[r²SCAN+D3(BJ)] Ba3SiO5 [P-43m] (remark: doubtful): hole effective mass mh* harmonically averaged over directions = 1.024 mₑ
[optB86b-vdW] AlCuV, (001) surface slab, ≈8 Å thick, Cu → Au substitution at the outermost Cu sites: work function φ = 5.1 eV